DFT results

crystal & system & method & remark & result \\
\hline
amorphous InGaZnO4 of low density (5.24 g/cm³) & O atom (neighbours Ga at 1.91 Å (which has 4 O), Zn at 2.08 Å (5 O), In at 2.16 Å (6 O), In at 2.16 Å (5 O)), defect-free, quenched sample 6, 1 eV broadening, energy scale calibrated to ZnO's measured peak & r²SCAN with half a core hole & such values missed their lab check; a learned potential made the glass & leading-edge position of the O K-edge XAS at σ$_{abs}$ = 0.25 Mb 531.91 eV; intensity-weighted mean energy of the O K-edge absorption (528–548 eV) 539.07 eV; photon energy of the 1st of 4 absorption maxima at the oxygen K edge 533.6 eV; energy of the 2nd of 4 maxima in the oxygen K-edge X-ray absorption spectrum 538.4 eV; energy position of peak 3 of 4 in the O K-edge absorption spectrum 541.6 eV; energy of the 4th of 4 peaks in the oxygen K-edge X-ray absorption spectrum 545.5 eV \\
amorphous oxide of In and Ga in the atomic ratio 1:2 & O atom (neighbours Ga at 1.80 Å (which has 4 O), Ga at 1.87 Å (5 O), In at 2.19 Å (6 O); 2.49 Å from the defect) at an O vacancy (charge +2; the missing O was bonded to 2 In and 2 Ga; nearest metals In at 2.1 Å, Ga at 2.4 Å, Ga at 2.5 Å, In at 2.5 Å and Ga at 3.6 Å), 1 eV broadening, energy scale calibrated to ZnO's measured peak & r²SCAN with half a core hole & such values missed their lab check; a learned potential made the glass & leading-edge position of the O K-edge XAS at σ$_{abs}$ = 0.25 Mb 532.33 eV; intensity-weighted mean energy of the O K-edge absorption (528–548 eV) 539.09 eV; photon energy of the 1st of 3 absorption maxima at the oxygen K edge 535.0 eV; energy of the 2nd of 3 maxima in the oxygen K-edge X-ray absorption spectrum 539.4 eV; energy position of peak 3 of 3 in the O K-edge absorption spectrum 546.9 eV \\
amorphous Ga-Zn oxide (Ga:Zn = 5:1) & O atom (neighbours Ga at 1.93 Å (which has 4 O), Ga at 1.95 Å (5 O), Ga at 1.95 Å (3 O), Zn at 2.37 Å (6 O); 2.67 Å from the defect) at an O vacancy (charge 0; the missing O was bonded to 3 Ga; nearest metals Ga at 1.5 Å, Ga at 1.6 Å, Ga at 2.8 Å, Ga at 3.1 Å and Ga at 3.7 Å), 1 eV broadening, energy scale calibrated to ZnO's measured peak & LAK with a full core hole on r²SCAN geometries & such values missed their lab check; a learned potential made the glass & leading-edge position of the O K-edge XAS at σ$_{abs}$ = 0.25 Mb 532.81 eV; intensity-weighted mean energy of the O K-edge absorption (528–548 eV) 538.56 eV; photon energy of the 1st of 3 absorption maxima at the oxygen K edge 534.3 eV; energy of the 2nd of 3 maxima in the oxygen K-edge X-ray absorption spectrum 537.3 eV; energy position of peak 3 of 3 in the O K-edge absorption spectrum 539.7 eV \\
amorphous In-Ga-Zn oxide (In:Ga:Zn = 2:3:1) & O atom (neighbours Ga at 1.96 Å (which has 5 O), Zn at 1.98 Å (4 O), In at 2.07 Å (5 O), In at 2.48 Å (6 O)), defect-free, quenched sample 2, 1 eV broadening, energy scale calibrated to ZnO's measured peak & r²SCAN with a full core hole & such values missed their lab check; a learned potential made the glass & leading-edge position of the O K-edge XAS at σ$_{abs}$ = 0.25 Mb 531.61 eV; intensity-weighted mean energy of the O K-edge absorption (528–548 eV) 538.77 eV; photon energy of the 1st of 3 absorption maxima at the oxygen K edge 534.5 eV; energy of the 2nd of 3 maxima in the oxygen K-edge X-ray absorption spectrum 538.3 eV; energy position of peak 3 of 3 in the O K-edge absorption spectrum 546.0 eV \\